Calculated properties

* orthorhombic NaLiBe2N2 [Aea2]: r2SCAN+rVV10 shear modulus 36 GPa, E-modulus 93 GPa
* orthorhombic Ti5Nb2B12 [Immm]: DFT-r2SCAN shear modulus 247.7 GPa, E-modulus 566 GPa
* VMo3Si8 [P4/mmm]: DFT-r2SCAN shear modulus 171 GPa, E-modulus 403 GPa
* LaOsN3 [R-3c]: DFT-r2SCAN shear modulus 67 GPa, E-modulus 185 GPa
* zabuyelite (dilithium carbonate) [C2/c]: r2SCAN+rVV10 shear modulus 30.1 GPa, E-modulus 77.5 GPa
* tetragonal CoGeAsO6 [P4_2nm], treated as non-magnetic: DFT-PBE shear modulus 120 GPa, E-modulus 302 GPa
* orthorhombic K2Cd2BP3 [Cmcm]: DFT-r2SCAN shear modulus 17 GPa, E-modulus 45 GPa
* SrGaSn [P63/mmc]: r2SCAN+rVV10 shear modulus 32 GPa, E-modulus 77 GPa